{"formula": "monoclinic ZrO2", "sg": "P21/c", "case": "Si on Zr's site next to a vacancy of O, charge 0, on the O site with 3 Zr at 2.05 to 2.16 Å", "xc": "r2SCAN", "Bader charge of O (mean over 2 atoms 2.1 Å from the defect's centre) [e]": -1.48, "Bader charge of Zr (one atom 2.4 Å from the defect's centre) [e]": 2.55, "Bader charge of O (one atom 2.7 Å from the defect's centre) [e]": -1.49, "Bader charge of O (one atom 2.8 Å from the defect's centre) [e]": -1.29, "Bader charge of O (one atom 2.9 Å from the defect's centre) [e]": -1.29, "Bader charge of O (mean over 2 atoms 3.0 Å from the defect's centre) [e]": -1.34}
{"formula": "(0001)-oriented hexagonal La2O3 with a hydroxylated surface carrying 10.0 OH sites per nm²", "case": "surface O atom (bonded to 2 La, and to Hf of the adsorbate; accepting an H bond from O; 0.1 Å above the adsorbate-free surface's top heavy atom) beside the adsorbed product of the step O-H* + O-Hf(C5H5)(NMe2)2* → (O)2Hf(C5H5)(NMe2)* + HNMe2 (earlier: HfCp(NMe2)3 binds at O-H and loses NMe2 as HNMe2), surface concentration Γ = 0.83 nm⁻²", "xc": "r²SCAN on r²SCAN+rVV10 geometries", "remark": "one of several forms of this termination; the surface is metastable, as it has a lower form; the product may have lower forms", "Bader charge of O (ground state) [e]": -1.28}
{"formula": "ZrSiO4 (zirconium silicate)", "sg": "I4_1/amd", "case": "P_Si–V_Si, charge -3, atom: O with 2 Zr at 1.91 to 1.99 Å, 1.8 Å from the defect", "xc": "r2SCAN", "Bader charge of O (ground state) [e]": -1.16, "change in the Bader charge of O (from the perfect crystal) [e]": 0.32}
{"formula": "amorphous HfO2 with 6.7 OH per nm²", "case": "surface O atom (bonded to Hf, and to Si of the adsorbate; accepting an H bond from O; 1.2 Å below the adsorbate-free surface's top heavy atom) beside intact adsorbed SiCl2, coverage 0.84 per nm²", "xc": "r²SCAN on r²SCAN+rVV10 geometries", "remark": "one small patch, and a learned potential made the glass; a bond of the surface opens", "Bader charge of O (ground state) [e]": -1.48, "Bader charge of O (with the core hole, counting its charge) [e]": -0.88}
{"formula": "HfZrO4", "sg": "Pc", "case": "La on Hf's site next to a vacancy of O, polar orthorhombic phase, Hf and Zr in alternate (001) planes, charge +1, on the O site with 2 Hf at 2.04 to 2.13 Å and 1 Zr at 2.17 Å, atom: O with 2 Zr at 2.11 to 2.24 Å, 1 Hf at 2.15 Å and 1 La at 2.44 Å, 2.4 Å from the defect", "xc": "r2SCAN", "Bader charge of O (ground state) [e]": -1.34, "change in the Bader charge of O (from the perfect crystal) [e]": 0.00}
{"formula": "bixbyite Y2O3 exposing an adsorbate-free (111) plane", "case": "O atom (in C2H5O; bonded to C, and to 2 Y of the surface) of reacted EtOH (split into C2H5O (on Y) and H (on O)), surface concentration Γ = 0.52 nm⁻²", "xc": "r²SCAN on r²SCAN+rVV10 geometries", "remark": "other products may be lower", "Bader charge of O (ground state) [e]": -1.31, "Bader charge of O (with the core hole, counting its charge) [e]": -0.75, "adsorbate's gain of Bader electrons with the core hole (which overstates the charge transfer)": 0.19}
{"formula": "hydroxylated α-Al2O3(0001), with 15.3 bridging OH per nm²", "case": "surface O atom (bonded to 2 Al, and to Si of the adsorbate; level with the adsorbate-free surface's top heavy atom; one of 2 alike) beside the adsorbed product of the step O-H* + O-SiHCl2* → (O)2SiHCl* + HCl (earlier: SiHCl3 binds at O-H and loses Cl as HCl), coverage 0.73 per nm²", "xc": "r²SCAN on r²SCAN+rVV10 geometries", "remark": "the product may have lower forms", "Bader charge of O (ground state) [e]": -1.64, "Bader charge of O (with the core hole, counting its charge) [e]": -0.94, "range of the initial-state O 1s shifts over the like atoms (highest less lowest) [eV]": 0.12}
{"formula": "α-quartz germanium dioxide", "case": "V_O–H_i, in the q = -1 charge state", "xc": "r2SCAN", "remark": "the vacancy's electrons may be shared out unevenly", "Bader charge of O (mean over 2 atoms 3.4 Å from the defect's centre) [e]": -1.26, "Bader charge of O (mean over 2 atoms 3.8 Å from the defect's centre) [e]": -1.26, "Bader charge of O (mean over 2 atoms 4.2 Å from the defect's centre) [e]": -1.26, "Bader charge of O (mean over 2 atoms 4.5 Å from the defect's centre) [e]": -1.26}
{"formula": "α-cristobalite SiO2(101) with 4.9 single silanols per nm²", "case": "O atom (in CHCuO2; bonded to C and Cu; one of 2 alike) of the adsorbed product of the step O-Cu(hfac)* + HCOOH → O-Cu(O2CH)* + Hhfac (earlier: Cu(hfac)2 binds at O-H and loses hfac as Hhfac), coverage 0.61 per nm²", "xc": "r²SCAN on r²SCAN+rVV10 geometries", "remark": "the product may have lower forms", "Bader charge of O (ground state) [e]": -1.13, "Bader charge of O (with the core hole, counting its charge) [e]": -0.68, "local spin moment of O (ground state) [μB]": 0.13, "local spin moment of O (with the core hole) [μB]": 0.01, "adsorbate's gain of Bader electrons with the core hole (which overstates the charge transfer)": 0.28}
{"formula": "F-terminated Si(100)-(2×1) (one F per dimer atom)", "case": "O atom (in O2Ru; bonded to Ru, and to Si of the surface) of reacted RuO4 (split into O2Ru (on Si) and 2 × O (on Si)), surface concentration Γ = 0.85 nm⁻²", "xc": "r²SCAN on r²SCAN+rVV10 geometries", "remark": "other products may be lower", "Bader charge of O (ground state) [e]": -1.09}
{"formula": "Si2N2O (disilicon dinitride oxide)", "sg": "Cmc2_1", "case": "Cu_Si defect, charge -3, atom: O with 1 Si at 1.55 Å and 1 Cu at 2.03 Å, 2.0 Å from the defect", "xc": "r2SCAN", "Bader charge of O (ground state) [e]": -1.54, "change in the Bader charge of O (from the perfect crystal) [e]": 0.11}
{"formula": "zircon-type hafnium silicate", "case": "Al_Si–F_O, in the q = 0 charge state", "xc": "r2SCAN", "Bader charge of O (one atom 1.9 Å from the defect's centre) [e]": -1.44, "Bader charge of O (mean over 2 atoms 2.2 Å from the defect's centre) [e]": -1.43, "Bader charge of Hf (one atom 2.7 Å from the defect's centre) [e]": 2.73, "Bader charge of O (mean over 2 atoms 3.0 Å from the defect's centre) [e]": -1.48, "Bader charge of Hf (one atom 3.0 Å from the defect's centre) [e]": 2.74, "Bader charge of O (mean over 2 atoms 3.1 Å from the defect's centre) [e]": -1.48}
{"formula": "tetragonal strontium titanate", "sg": "I4/mcm", "case": "F_O–V_Ti, -3 charge state, O site with O–Ti 1.96 Å ×2 and O–Sr 2.67–2.85 Å ×4", "xc": "r2SCAN", "Bader charge of O (one atom 3.5 Å from the defect's centre) [e]": -1.33, "Bader charge of Sr (one atom 3.8 Å from the defect's centre) [e]": 1.62, "Bader charge of Ti (one atom 3.9 Å from the defect's centre) [e]": 2.24, "Bader charge of Ti (mean over 2 atoms 4.0 Å from the defect's centre) [e]": 2.24, "Bader charge of Ti (one atom 4.1 Å from the defect's centre) [e]": 2.24, "Bader charge of Ti (one atom 4.9 Å from the defect's centre) [e]": 2.24}
{"formula": "hydroxylated w-ZnO(0001) with a bridging OH coverage of 5.6 nm⁻²", "case": "O atom (bonded to C; 3.7 Å above the adsorbate-free surface's top heavy atom; one of 3 alike) of intact adsorbed Mo(CO)6, surface concentration Γ = 0.92 nm⁻²", "xc": "r²SCAN on r²SCAN+rVV10 geometries", "remark": "the slab has an unscreened polarization field; a bond of the surface opens", "Bader charge of O (ground state) [e]": -1.16, "Bader charge of O (with the core hole, counting its charge) [e]": -0.69, "adsorbate's gain of Bader electrons with the core hole (which overstates the charge transfer)": 0.18, "range of the initial-state O 1s shifts over the like atoms (highest less lowest) [eV]": 0.15}
{"formula": "beta-Ga2O3 (010) (clean surface)", "case": "surface O atom (bonded to 2 Ga, and to Al of the adsorbate; level with the adsorbate-free surface's top heavy atom) beside reacted AlMe2Cl (split into CH3AlCl (on Ga and O) and CH3 (on Ga)), surface concentration Γ = 0.73 nm⁻²", "xc": "r²SCAN on r²SCAN+rVV10 geometries", "remark": "the surface is metastable, as it has a lower form; other products may be lower", "Bader charge of O (ground state) [e]": -1.44, "Bader charge of O (with the core hole, counting its charge) [e]": -0.86}
{"formula": "α-tin monoxide", "sg": "P4/nmm", "case": "V_O–H_i, charge +1, atom: O with 4 Sn at 2.19 to 2.29 Å, 2.6 Å from the defect", "xc": "r2SCAN", "remark": "the H fills the vacancy", "Bader charge of O (ground state) [e]": -1.31, "change in the Bader charge of O (from the perfect crystal) [e]": 0.01}
{"formula": "Ta2C", "sg": "P-3m1", "case": "interstitial O, another low site, O next to 6 Ta and 2 C, 2.17 Å from the nearest ideal Ta site", "xc": "r2SCAN", "Bader charge of O [e]": -1.39, "Bader volume of O [Å³]": 8.3}
{"formula": "fluorite calcium fluoride", "case": "O_F–F_i, charge 0, atom: O with 1 F at 1.48 Å and 4 Ca at 2.38 to 2.67 Å, part of the defect", "xc": "r2SCAN", "remark": "the ground state's spin is unsure", "Bader charge of O (ground state) [e]": -0.54}
{"formula": "bare Cu(111)", "case": "O atom (bonded to O, and to 2 Cu of the surface) of intact adsorbed HO2, coverage 1.14 per nm²", "xc": "r²SCAN on r²SCAN+rVV10 geometries", "remark": "at best metastable, as a reacted form is lower", "Bader charge of O (ground state) [e]": -0.57, "Bader charge of O (with the core hole, counting its charge) [e]": -0.46, "adsorbate's gain of Bader electrons with the core hole (which overstates the charge transfer)": 0.89}
{"formula": "AlN(10-10), with one OH on each top Al and one H on each top N", "case": "surface O atom (bonded to H and Al, and to Al of the adsorbate; donating an H bond to O; level with the adsorbate-free surface's top heavy atom) beside intact adsorbed AlMe2Cl, coverage 1.08 per nm²", "xc": "r²SCAN on r²SCAN+rVV10 geometries", "remark": "the surface is metastable, as it has a lower form", "Bader charge of O (ground state) [e]": -1.58, "Bader charge of O (with the core hole, counting its charge) [e]": -0.93}
{"formula": "bixbyite indium oxide", "case": "Mo_In–N_O, charge +2, on the In site with 6 O at 2.13 to 2.23 Å, atom: O with 1 Mo at 1.90 Å and 3 In at 2.30 to 2.42 Å, 1.9 Å from the defect", "xc": "r2SCAN", "Bader charge of O (ground state) [e]": -1.17, "change in the Bader charge of O (from the perfect crystal) [e]": 0.12}
{"formula": "bare Mo(110) surface", "case": "O atom (in C11H10Co2O5; bonded to C, and to Mo of the surface; one of 2 alike) of the adsorbed product of the step CCTBA → CO* + C11H10Co2O5* (CCTBA dissociates at its Co-C bond), surface concentration Γ = 0.89 nm⁻²", "xc": "r²SCAN on r²SCAN+rVV10 geometries", "remark": "the product may have lower forms", "Bader charge of O (ground state) [e]": -1.15, "Bader charge of O (with the core hole, counting its charge) [e]": -0.77, "adsorbate's gain of Bader electrons with the core hole (which overstates the charge transfer)": 0.89}
{"formula": "MgO(111) after surface hydroxylation, with 13.1 OH/nm² in bridging positions", "case": "surface O atom (bonded to H, and to C of the adsorbate; donating an H bond to F; 2.4 Å above the adsorbate-free surface's top heavy atom) beside reacted CF2 (split into CHFO (with OH from the slab, with no bond to the surface) and F (on Mg)), surface concentration Γ = 1.09 nm⁻²", "xc": "r²SCAN on r²SCAN+rVV10 geometries", "remark": "other products may be lower; less sure, as electrons probably drifted into a level that the hole pulls down", "Bader charge of O (with the core hole, counting its charge) [e]": -0.76}
{"formula": "bare β-Si3N4(0001)", "case": "O atom (bonded to C; O-C 1.13 Å) of intact adsorbed Mo(CO)6, coverage 0.67 per nm²", "xc": "r²SCAN on r²SCAN+rVV10 geometries", "remark": "the surface is metastable, as it has a lower form; at best metastable, as a reacted form is lower; less sure, as electrons probably drifted into a level that the hole pulls down", "Bader charge of O (with the core hole, counting its charge) [e]": -0.66, "adsorbate's gain of Bader electrons with the core hole (which overstates the charge transfer)": 0.38}